Calculated properties

compound  symmetry  case  functional  remark  Fermi contact hyperfine parameter a of ¹¹⁵In [MHz]  b(¹¹⁵In) (A∥ = a + 2b) [MHz]
IGZO  P2/m, #10  N–vacancy defect pair (N_O–V_Zn), Ga and Zn ordered in rows, charge -2, spin 1/2, on the O site with 2 Ga and 2 Zn at a mean 2.03 Å, about Cs symmetry, nucleus: In with 6 O at 2.14 to 2.23 Å, 3.1 Å from the atom with the most spin  PBEsol on HSE06 geometries  the isotropic part lacks core polarization  -34.4  0.34
bixbyite indium(III) oxide  Ia-3, #206  Fe-on-In substitution, charge +1, spin 2, on the In site with 6 O at a mean 2.19 Å, about C2 symmetry, nucleus: In with 6 O at 2.12 to 2.29 Å, 3.33 Å from the atom with the most spin, mean of 2 alike  r²SCAN on HSE06 geometries  the isotropic part lacks core polarization  13.4  1.20